Q: What does DFT (r2SCAN) give for MgTi2Ir5B2 (space group P4/mbm)?
A: The nearest neighbours (Ir–B) is 2.15 Å, the nearest neighbours (Mg–Ir) is 2.61 Å and the nearest neighbours (Ti–B) is 2.61 Å.

Task: estimate the DFT (r2SCAN) result for DyBi2O4I (space group P4/mmm).
Answer: nearest neighbours (Bi–O) 2.24 Å, nearest neighbours (Dy–O) 2.39 Å and nearest neighbours (Bi–I) 3.65 Å

Task: estimate the DFT (r2SCAN) result for PdZn2Al (space group P4/mmm).
Answer: nearest neighbours (Pd–Al) 2.67 Å and nearest neighbours (Zn–Zn) 2.67 Å

Task: estimate the DFT (r2SCAN) result for MgRu2Sn (space group P4/mmm).
Answer: nearest neighbours (Mg–Ru) 2.73 Å and nearest neighbours (Ru–Sn) 2.73 Å

Task: estimate the DFT (r2SCAN) result for Hf3Pt12Au (space group P4/mmm).
Answer: nearest neighbours (Hf–Pt) 2.75 Å, nearest neighbours (Pt–Pt) 2.81 Å and nearest neighbours (Pt–Au) 2.83 Å

Task: estimate the DFT (r2SCAN) result for VCo4Ga3 (space group I4/mmm).
Answer: nearest neighbours (Co–Ga) 2.46 Å and nearest neighbours (V–Co) 2.46 Å

Q: What does DFT (r2SCAN) give for Nb5Sn2Ge (space group I4/mcm)?
A: The nearest neighbours (Ge–Ge) is 2.59 Å, the nearest neighbours (Nb–Nb) is 2.59 Å, the nearest neighbours (Nb–Ge) is 2.75 Å and the nearest neighbours (Nb–Sn) is 2.82 Å.

Task: estimate the DFT (r2SCAN) result for Ni2PdSi2 (space group C2/m).
Answer: nearest neighbours (Ni–Si) 2.21 Å and nearest neighbours (Pd–Si) 2.40 Å

Q: What does DFT (r2SCAN) give for Na2Zn2S3 (space group C2/c)?
A: The nearest neighbours (Zn–S) is 2.32 Å and the nearest neighbours (Na–S) is 2.72 Å.

Task: estimate the r2SCAN+rVV10 result for BiCdInS4 (space group Imma).
Answer: nearest neighbours (Cd–S) 2.54 Å, nearest neighbours (In–S) 2.62 Å and nearest neighbours (Bi–S) 2.78 Å

Q: What does r2SCAN+rVV10 give for La4AuAsS2 (space group P2/m)?
A: The nearest neighbours (La–S) is 2.94 Å, the nearest neighbours (La–As) is 3.03 Å and the nearest neighbours (La–Au) is 3.07 Å.

Q: What does r2SCAN+rVV10 give for Ba2SnTe2F2 (space group P-4m2)?
A: The nearest neighbours (Ba–F) is 2.66 Å and the nearest neighbours (Sn–Te) is 3.09 Å.